{"compound": "orthorhombic Ga2AlN3", "space_group": "Imm2, orthorhombic", "method": "HSE06 with spin-orbit coupling", "ΔE_valley (VBM, HSE06) [meV]": 0.000, "relative weight of the Rashba component in the HSE06 conduction-band-edge spin texture [%]": 0.00, "relative weight of the Rashba component in the HSE06 valence-band-edge spin texture [%]": 0.00}